DFT results

At the vdW-DF-cx level, Sc7Cl12 (space group R-3) shows a D(E) averaged from about 0.4 eV below to about 0.4 eV above EF of 0.688 states/eV per atom. According to PBEsol, a neutral missing Sr atom (site 1 of 2) in Ga1 Ru1 Sr2 (space group R3m, No. 160) (periodic cell with 28 atoms) has a D(E) averaged from about 0.4 eV below to about 0.4 eV above EF of 0.669 states/eV per atom. According to PBEsol, a neutral Ti-on-Al antisite in TiMo5Al2 (space group P-4m2) (32-atom cell) has a D(E) averaged from about 0.4 eV below to about 0.4 eV above EF of 0.628 states/eV per atom. At the r²SCAN+SOC level, Ir4 La1 Mo11 (space group P1, No. 1) (dopant pair: middle) (remark: doubtful: the cells may differ in a second way, such as a distortion that only some of them made, so their differences needn't come from the stated change) shows a D(E) averaged from about 0.4 eV below to about 0.4 eV above EF of 0.941 states/eV per atom. According to WC, a substitutional Al impurity at the Li site in Li1 Ni2 P2 (space group I4/mmm, No. 139) (substituted fraction x = 1/5) has a D(E) averaged from about 0.4 eV below to about 0.4 eV above EF of 0.476 states/eV per atom. At the PBEsol level, a neutral Ga vacancy (site 2 of 2) in InGa3N2As2 (space group Cmm2) (32-atom cell) shows a D(E) averaged from about 0.4 eV below to about 0.4 eV above EF of 0.165 states/eV per atom. According to r2SCAN, a neutral Cu-on-Au antisite (next to 2 Au and 10 Cu) in Au3Cu7 (space group P-1) (30-atom cell) has a D(E) averaged from about 0.4 eV below to about 0.4 eV above EF of 0.281 states/eV per atom. At the MS-B86bl level, As2 Te5 (space group C2/m, No. 12) shows a D(E) averaged from about 0.4 eV below to about 0.4 eV above EF of 0.152 states/eV per atom. According to LDA, C9 Mg1 Nb17 (space group Cm, No. 8) has a D(E) averaged from about 0.4 eV below to about 0.4 eV above EF of 0.522 states/eV per atom. At the r²SCAN+rVV10 level, a substitutional Bi impurity at the Se site in Nb1 S7 Se1 W3 (space group P3m1, No. 156) (substituted fraction x = 1/4) shows a D(E) averaged from about 0.4 eV below to about 0.4 eV above EF of 0.135 states/eV per atom. According to PBEsol, a substitutional Li impurity at the Nb site in WC-type NbN (substituted fraction x = 1/18) has a D(E) averaged from about 0.4 eV below to about 0.4 eV above EF of 0.253 states/eV per atom. According to r²SCAN+rVV10, Fe1 Ru1 Sc10 (space group P-1, No. 2) has a D(E) averaged from about 0.4 eV below to about 0.4 eV above EF of 1.059 states/eV per atom and a mixing enthalpy with respect to C2/m Sc5Fe and C2/m Sc5Ru of 2.243 meV per atom. According to r2SCAN, a neutral Nb interstitial in Nb5Ga2Sb (space group I4/mcm) (32-atom cell) has a D(E) averaged from about 0.4 eV below to about 0.4 eV above EF of 0.443 states/eV per atom. According to r2SCAN, a substitutional In impurity at the Zn site (4-fold site) in Ag1 Ga4 Y2 Zn3 (space group P-4m2, No. 115) (substituted fraction x = 1/12) has a D(E) averaged from about 0.4 eV below to about 0.4 eV above EF of 0.307 states/eV per atom. At the PBEsol level, Au2AgIn2 (space group Pmmn) shows a D(E) averaged from about 0.4 eV below to about 0.4 eV above EF of 0.339 states/eV per atom. According to HSE12s, VAu (space group P4/nmm) has a D(E) averaged from about 0.4 eV below to about 0.4 eV above EF of 0.677 states/eV per atom.